First-principles data

(101)-oriented alpha-cristobalite SiO$_2$ with 4.9 Q3 Si-OH surface sites per nm², those unreacted O-H bonds that were held in place (3 per cell) around the step O-H* + HfI4 → O-HfI3* + HI, in-plane cell area of 1.6 nm² / finite-field PBEsol (remark: not checked against measurements; the product may have lower forms; each bond is taken as a local mode) / total stretching-mode intensity I$_{IR}$ after the reaction step (surface-normal field): 32 km/mol